{"compound": "amorphous InGaZnO4 (cooled at 3 K/ps)", "system": "O vacancy with one H 4.1 Å away (charge 0; as H on metal; the missing O was bonded to 1 In, 1 Ga and 1 Zn; the metals nearest to the vacant site are In at 2.2 Å, Zn at 2.3 Å, In at 2.5 Å, Zn at 2.5 Å and Zn at 3.2 Å)", "method": "HSE", "remark": "not checked against measurements; a learned potential made the glass; the structure isn't a minimum in HSE06; it may ionize in a larger cell", "E(q) − [E(q+1) + E(q−1)]/2 (positive means charge state q is never stable) [eV]": 1.97}
{"compound": "o-HfO2", "space_group": "Pca2_1", "system": "Al_{Hf}–V_{O} complex, charge +2, spin 1/2, on the O site with 4 Hf at a mean 2.18 Å, about C1 symmetry, nucleus: O with 1 Al at 1.93 Å and 2 Hf at 2.32 to 2.50 Å, with the most spin", "method": "HSE", "remark": "the electron may be partly the host's own", "¹⁷O A-tensor eigenvalue of smallest magnitude [MHz]": 67.0, "intermediate-magnitude principal value of the ¹⁷O hyperfine tensor [MHz]": 67.9, "¹⁷O principal hyperfine coupling constant (largest in magnitude) [MHz]": -278, "core correction A1c to the ¹⁷O Fermi-contact hyperfine coupling [MHz]": 99.1}
{"compound": "B1 MgO", "system": "Na_{Mg}–V_{Mg} complex, charge +1, spin 2, about C2v symmetry, nucleus: O with 5 Mg at 2.06 to 2.09 Å, 3.04 Å from the atom with the most spin, mean of 2 alike", "method": "PBEsol on HSE06 geometries", "Fermi contact hyperfine coupling a_iso of ¹⁷O [MHz]": -3.32, "axial component of the ¹⁷O hyperfine tensor, (A∥ − A_iso)/2 [MHz]": -5.61, "nuclear quadrupole coupling constant of ¹⁷O [MHz]": -1.82, "N↑ − N↓ in the atom's Voronoi cell [electrons]": 0.243}
{"compound": "bare w-ZnO(10-10)", "system": "reacted NF3 (split into FN (on O) and 2 × F (on Zn)), at a coverage of 0.75/nm²", "method": "r2SCAN on r2SCAN+rVV10 geometries", "remark": "other products may be lower", "adsorbate-induced VL shift vs. the surface before adsorption [eV]": 0.68}
{"compound": "La-doped polar orthorhombic ZrO2 (Pca2₁) with La on 6.25% of cation sites and charge-compensating vacancies on 1.56% of O sites", "system": "on a (111) polar-phase template at 0% epitaxial strain, in its own energetically favored orientation, one Zr30La2O63 quasirandom configuration", "method": "HSE06 on r2SCAN+rVV10 geometries", "remark": "not checked against measurements", "energy of the highest filled state with respect to the polar Pca2_1 film's, with the anions as the alignment reference [eV]": 0.00, "conduction band minimum relative to that of the polar Pca21 film (aligned at the anions) [eV]": 0.00}
{"compound": "gaseous In(NH2)(NHtBu)2", "system": "name: amidobis(tert-butylamido)indium", "method": "binary-encounter-Bethe (BEB) theory on G0W0 levels//ωB97X-D3(BJ)", "remark": "not checked against measurements", "Maxwellian electron-impact ionization rate coefficient at Te = 2 eV [m³/s]": 1.1e-15, "Maxwellian electron-impact ionization rate coefficient at Te = 3 eV [m³/s]": 8.1e-15, "Maxwellian electron-impact ionization rate coefficient at Te = 5 eV [m³/s]": 5e-14, "Maxwellian electron-impact ionization rate coefficient at Te = 10 eV [m³/s]": 2.5e-13}
{"compound": "amorphous Al2O3 on amorphous InGaZnO4", "system": "In atom (bonded to 5 O at 2.11 to 2.41 Å and 1 Cl at 2.58 Å; bonded to the added Cl; 0.4 Å into the amorphous Al2O3 from the interface) at an O vacancy with added Cl (charge +1; 2.1 Å into the amorphous Al2O3 from the interface) in a stack", "method": "PBEsol ΔSCF on HSE06 geometries", "remark": "atoms' shifts narrowly missed their lab check; one small model of the interface; includes a wider rearrangement of the stack; the band offset between the layers probably has the wrong sign", "ΔEB(In 3d) referenced to the average line position inside the a-InGaZnO4 layer without the defect [eV]": 0.78, "initial-state component of the In 3d binding-energy shift, referenced to the average peak position inside the pristine a-InGaZnO4 [eV]": 0.73, "final-state term in ΔEB(In 3d), taking the interior mean of the defect-free amorphous InGaZnO4 as zero [eV]": 0.05}
{"compound": "reaction Ru(cymene)* → Ru(cyclo[C(C(CH3)2)CHCHC(CH3)CHCH])* + H* on Ru(10-11)", "system": "cymene: p-cymene", "method": "harmonic transition-state theory on rev-vdW-DF2", "remark": "this method missed its lab check on barriers; an adsorbate's ring lies on the surface, and has nearly left its metal", "base-10 logarithm of the per-site reverse rate constant in s⁻¹ at 300 °C and unit coverages": 0.2}
{"compound": "amorphous mixed oxide of indium, gallium and zinc in the atomic proportions 2:1:3", "system": "Zn atom (bonded to 4 O at 1.94 to 2.09 Å), quenched sample no. 6, free of defects", "method": "r²SCAN", "remark": "such values missed their lab check; a learned potential made the glass", "⁶⁷Zn quadrupolar coupling constant C_Q [MHz]": -12.5, "EFG asymmetry parameter η": 0.47}
{"compound": "the reaction Hf(NH2)CpCl3* → Hf(NH2)CpCl2* + Cl* on Hf/N-terminated HfN(100)", "method": "RPBE//rev-vdW-DF2", "barrier height from the adsorbed reactant to the transition state [eV]": 0.58}
{"compound": "elementary step AlFI* → AlF* + I* on D0₂₃-type ZrAl3(110) with Al termination", "method": "rev-vdW-DF2", "remark": "this method missed its lab check", "barrier height from the adsorbed reactant to the transition state [eV]": 0.14}
{"compound": "zinc-blende GaAs", "system": "Mg_{Ga}–Li_{i} complex, charge 0, C2v symmetry, local vibrational mode: the 5th highest of 6, shared by the defect's Mg and Li", "method": "r²SCAN", "harmonic isotope shift for ⁷Li → ⁶Li substitution at the defect Li site [cm^-1]": 2.9, "²⁴Mg → ²⁶Mg isotope shift of the harmonic frequency (defect Mg atom substituted) [cm^-1]": -7.7}